Ba1 Ni1 P2 Ru1 in I-4m2
functional: r2SCAN meta-GGA
heat of formation: -0.95 eV per atom

CaPb3Br8 in R-3m
functional: r2SCAN, of the electrons alone
birefringence Δn: 0.255
optical refractive index: 2.035